DFT results

r²SCAN run on BiFe2PaO8 (I-4m2) finished: θ_CW = -373 K
r2SCAN+rVV10 run on La3YO (Pm-3m) finished: electron occupation of the 5d subshell per lanthanum atom = 2.2, E_F-referenced center of mass of the occupied La 5d partial DOS = -1.14 eV, electron occupation of the 4f subshell per lanthanum atom = 0.1, E_F-referenced center of mass of the occupied La 4f partial DOS = -1.73 eV, electron occupation of the 4d subshell per yttrium atom = 1.7, E_F-referenced center of mass of the occupied Y 4d partial DOS = -0.73 eV
r2SCAN+rVV10 run on PuHfCl6 (C2/m) finished: saturation magnetization = 0.32 T, P(E_F) = 100 %
r2SCAN+rVV10 run on CsAgPaSe4 (P2_1/m) finished: electron occupation of the 5p subshell per cesium atom = 6.0, E_F-referenced center of mass of the occupied Cs 5p partial DOS = -8.96 eV, electron occupation of the 4d subshell per silver atom = 9.7, E_F-referenced center of mass of the occupied Ag 4d partial DOS = -4.72 eV, electron occupation of the 6d subshell per protactinium atom = 2.8, electron occupation of the 5f subshell per protactinium atom = 1.7
r²SCAN run on LaIrGe2 (Immm) finished: E_form = -0.87 eV atom⁻¹
r²SCAN run on Pd3Sn2Ge (P2_1/m) finished: V_zz(Ge) = -6.11 ×10²¹ V/m², (V_xx − V_yy)/V_zz at the Ge site = 0.20, magnitude of the Ge quadrupole coupling constant = 29.0 MHz, position of the highest-frequency peak in the germanium NQR spectrum = 4.81 MHz
r²SCAN run on Sc2MnAg (P4/mmm) finished: lightness (L*) = 71, CIELAB a* (+ red, − green) = 5, b* = 7, chroma C* = 9
r²SCAN run on Na3FeSe3 (P2_1/c) finished: molecular-field ordering temperature = 648 K, θ_CW = -711 K, spin-wave bandwidth = 25 meV, maximum magnon velocity v_max = 13 km s⁻¹